Simulation summary

Compound  Space group  Case  Functional  Remark  Result
AlAs  -  As-on-Al antisite, charge 0, atom: Al with 4 As at 2.45 to 2.46 Å, 4.1 Å from the defect  r2SCAN ΔSCF  such values missed their lab check, which had only other elements  Al 2p core-level shift (CLS) referenced to the ideal bulk crystal 0.00 eV; initial-state component of the aluminum 2p XPS chemical shift, referenced to the defect-free host 0.02 eV; final-state contribution to the Al 2p core-level shift relative to the perfect crystal -0.02 eV
α-Al2O3  R-3c  complex formed by Al-site Ge and an O-site vacancy, charge -1, atom: Al with 5 O at 1.86 to 2.01 Å, 1.8 Å from the defect  PBEsol ΔSCF on r2SCAN geometries  such values missed their lab check, which had only other elements  Al 2p core-level shift (CLS) referenced to the ideal bulk crystal -1.27 eV
amorphous Al2O3 on amorphous SiO2  -  Al atom (bonded to 4 O at 1.69 to 1.81 Å; 0.2 Å into the amorphous Al2O3 from the interface) in a stack  PBEsol ΔSCF on HSE06 geometries  atoms' shifts narrowly missed their lab check; one small model of the interface; the frozen core made Al's shifts 12% off in test molecules  Al 2p BE shift (reference: mean peak position inside the amorphous Al2O3 film) 0.25 eV; Al 2p BE shift due to initial-state effects, relative to the average BE inside the a-Al2O3 layer 0.03 eV; Al 2p final-state shift vs. the mean BE inside the a-Al2O3 layer 0.22 eV
β-Ga2O3  C2/m  Al on Ga's site next to F on O's site, charge +1, on the Ga site with 6 O at 1.94 to 2.07 Å and the O site with 3 Ga at 1.84 to 1.94 Å, atom: Al with 5 O at 1.85 to 1.98 Å and 1 F at 2.02 Å, part of the defect  r2SCAN ΔSCF  such values missed their lab check, which had only other elements  Al 2p core-level binding energy shift relative to substitutional Al on the Ga site in charge state 0 0.78 eV; initial-state component of the Al 2p XPS chemical shift, referenced to aluminum substituting for gallium in the 0 charge state 0.73 eV; final-state relaxation contribution to the Al 2p BE shift (reference: Al on the Ga sublattice at charge 0) 0.05 eV